{"compound": "SrTl", "system": "(110) surface slab, ≈8 Å thick, Sr → Ba substitution at the outermost Sr sites", "method": "LDA", "work function [eV]": 3.13}